DFT (r2SCAN) run on Ta4H3 (I-43d) finished: net magnetic moment μ = 0.00 μB per atom
DFT (r2SCAN) run on Ti2Cr3Ge4 (Pnma) finished: mean atomic volume = 15.1 Å^3/atom